First-principles data

[PBEsol] TiGe (P-3m1): formation energy from the elements = 0.12 eV atom⁻¹
[LDA] Sn2Si2CGe3 (R3m) (remark: doubtful: it includes the strain energy of another functional's geometry): formation energy from the elements = 0.50 eV atom⁻¹
[PBEsol] Mn2CoGaN (P4/mmm) (remark: doubtful: it includes the strain energy of another functional's geometry): formation energy from the elements = -0.37 eV atom⁻¹
[PBEsol] Cd3S2Se (R3): formation energy from the elements = -0.60 eV atom⁻¹
[LDA] PbSb2S2Te2 (R-3m): formation energy from the elements = -0.37 eV atom⁻¹
[r2SCAN] A15 trichromium silicide: formation energy from the elements = -0.16 eV atom⁻¹ [measured: formation enthalpy = -30 kcal/mol (298 K)]
[PBEsol] Al2SiO5 (C2/c): formation energy from the elements = -2.97 eV atom⁻¹ [measured: Al2SiO5 (sillimanite, Pnma): formation enthalpy = -2587.8 kJ/mol (298 K)]
[PBE] MgNiPCl (I-4m2): formation energy from the elements = -0.45 eV atom⁻¹
[AM05] VMoSi4 (C2/m) (remark: doubtful: it includes the strain energy of another functional's geometry): formation energy from the elements = -0.64 eV atom⁻¹
[PET-OMAD-S (machine-learned potential)] SnGe3Se4 (Cm): formation energy from the elements = -0.29 eV atom⁻¹
[SevenNet-l3i5 (machine-learned potential)] PbSnCS (R3m) (remark: doubtful: it includes the strain energy of another functional's geometry): formation energy from the elements = 0.48 eV atom⁻¹
[MACE-MPA-0 (machine-learned potential)] ordered Ta0.5Nb0.5C (P-6m2): formation energy from the elements = -0.47 eV atom⁻¹
[AM05] Ta2Mo2GeSi7 (Imm2): formation energy from the elements = -0.54 eV atom⁻¹
[PBE] Dy2Co2In3 (Pnma): formation energy from the elements = -0.28 eV atom⁻¹
[PBE] MnPtSe2 (P-3m1): formation energy from the elements = -0.19 eV atom⁻¹
[r2SCAN] MgZnSi2O6 (R3) (remark: doubtful: it includes the strain energy of another functional's geometry): formation energy from the elements = -2.62 eV atom⁻¹
[r2SCAN] Pb3CdTe4 (I4/mmm): formation energy from the elements = -0.46 eV atom⁻¹
[PBE] InGaAl2O6 (R3): formation energy from the elements = -2.31 eV atom⁻¹
[MS2] NaLiSe2 (P-6m2) (remark: doubtful: it includes the strain energy of another functional's geometry): formation energy from the elements = -0.91 eV atom⁻¹
[PBE] HfTa2C2Si (P-3m1) (remark: doubtful: it includes the strain energy of another functional's geometry): formation energy from the elements = -0.61 eV atom⁻¹
[PBE+D3(BJ)] In4TeSeS2 (R3m): formation energy from the elements = -0.45 eV atom⁻¹
[PBEsol] Li2CuNbO4 (P-6m2): formation energy from the elements = -1.75 eV atom⁻¹
[PBE] GaAlPSb (R3m): formation energy from the elements = -0.28 eV atom⁻¹
[PBEsol] Li3Mg2Bi2 (C2/m): formation energy from the elements = -0.17 eV atom⁻¹
[PBE] Zr2CSi (R-3m): formation energy from the elements = -0.75 eV atom⁻¹
[PBE+U] Ag3Fe3MnO8 (R-3m): formation energy from the elements = -1.26 eV atom⁻¹
[PBE+D3(BJ)] SnMoS4 (P-6m2): formation energy from the elements = -0.52 eV atom⁻¹
[r2SCAN] Hf3ZrTi2N6 (P-1): formation energy from the elements = -1.89 eV atom⁻¹
[MACE-MPA-0 (machine-learned potential)] CoCu (Pmm2): formation energy from the elements = 0.14 eV atom⁻¹
[PBEsol] Ba2ZrPbO6 (Fm-3m): formation energy from the elements = -2.58 eV atom⁻¹
[PET-OMat-S (machine-learned potential)] Fe3Co3Pb2C2 (Pmmm): formation energy from the elements = 0.26 eV atom⁻¹
[PET-OMat-S (machine-learned potential)] YZnSn (Imma): formation energy from the elements = -0.44 eV atom⁻¹